First-principles data

r2SCAN+rVV10 run on 1L MoTe2 on an Ag(100) electrode finished: ΔE_vac on adding the sheet = -0.103 eV
r2SCAN+rVV10 run on 1L α-In2Se3 (octahedral In down) on a TaC(100) electrode (remark: the sheet didn't stay whole) finished: ΔE_vac on adding the sheet = 0.448 eV
r2SCAN+rVV10 run on monolayer MoSSe (S side down) on W(111) (remark: the sheet didn't stay whole) finished: ΔE_vac on adding the sheet = 0.007 eV
r2SCAN+rVV10 run on 1L BiOI on a TaSe2 electrode finished: ΔE_vac on adding the sheet = -0.096 eV
r2SCAN+rVV10 run on monolayer PtTe2 on Pd(110) finished: ΔE_vac on adding the sheet = -0.151 eV
r2SCAN+rVV10 run on monolayer PbI2 on 1T-TaSe2 finished: ΔE_vac on adding the sheet = -0.082 eV
r2SCAN+rVV10 run on 1L PtSe2 on an Ir(110) electrode finished: ΔE_vac on adding the sheet = 0.019 eV
r2SCAN+rVV10 run on 1L SnSe2 on a 1T-TaS2 electrode finished: ΔE_vac on adding the sheet = -0.004 eV
r2SCAN+rVV10 run on 1L MoSe2 on an Ag(110) electrode finished: ΔE_vac on adding the sheet = 0.061 eV
r2SCAN+rVV10 run on monolayer MoTe2 on Sn(100) finished: ΔE_vac on adding the sheet = 0.006 eV
r2SCAN+rVV10 run on monolayer GaTe on Al(111) finished: ΔE_vac on adding the sheet = -0.077 eV
r2SCAN+rVV10 run on 1L InSe on a Rh(110) electrode (remark: the sheet didn't stay whole) finished: ΔE_vac on adding the sheet = 0.333 eV
r2SCAN+rVV10 run on 1L h-BN on a 1T-TaS2 electrode finished: ΔE_vac on adding the sheet = -0.160 eV
r2SCAN+rVV10 run on 1L h-BN on a Rh(110) electrode finished: ΔE_vac on adding the sheet = -0.954 eV
r2SCAN+rVV10 run on 1L HfSe2 on a 1T-TaS2 electrode finished: ΔE_vac on adding the sheet = -0.053 eV
r2SCAN+rVV10 run on 1L PtTe2 on an Ag(100) electrode finished: ΔE_vac on adding the sheet = 0.280 eV
r2SCAN+rVV10 run on monolayer ZrSe3 on Sb(01-12) (remark: the sheet didn't stay whole) finished: ΔE_vac on adding the sheet = 0.990 eV
r2SCAN+rVV10 run on monolayer BiOI on Ag(110) finished: ΔE_vac on adding the sheet = -0.092 eV
r2SCAN+rVV10 run on 1L MoS2 on a Mg(10-10) electrode finished: ΔE_vac on adding the sheet = 0.967 eV
r2SCAN+rVV10 run on monolayer PbI2 on 1T-TaS2 finished: ΔE_vac on adding the sheet = -0.134 eV
r2SCAN+rVV10 run on 1L SnS2 on an AuAl2(111) electrode (remark: the sheet didn't stay whole) finished: ΔE_vac on adding the sheet = 0.853 eV
r2SCAN+rVV10 run on monolayer PtSe2 on Ag(100) finished: ΔE_vac on adding the sheet = 0.537 eV
r2SCAN+rVV10 run on 1L MoS2 on a Ga(010) electrode finished: ΔE_vac on adding the sheet = 0.078 eV
r2SCAN+rVV10 run on 1L Bi2Te3 on a 1T-TaS2 electrode finished: ΔE_vac on adding the sheet = -0.223 eV